Simulation summary

compound, space group, theory, result
orthorhombic Ag₃In₂Sn, Cmcm, r2SCAN, reflectivity at 450 nm 75 %; reflectivity at 550 nm 74 %; reflectivity at 633 nm 77 %; reflectivity at 650 nm 78 %
monoclinic KMoOCl₄, P2₁/c, HSE06, calculated band gap 2.96 eV
Hf4AuInN2, P-6m2, r2SCAN, number of 5p electrons per indium atom in filled states 2.2; In 5p-band center vs. EF (occupied states) -3.02 eV; number of 2p electrons per nitrogen atom in filled states 4.0; N 2p-band center vs. EF (occupied states) -5.77 eV
monoclinic Cu₆AuSi₂, C2/m, r2SCAN, K0 141 GPa